First-principles data

Q: What does r²SCAN give for perovskite gadolinium nickelate (Pnma)?
A: The volume is 10.7 Å³/atom.

Q: What does r2SCAN+SOC give for ZrV2WC2 (Pmma)?
A: The density of states within about 0.4 eV of the Fermi level is 0.466 states/eV per atom.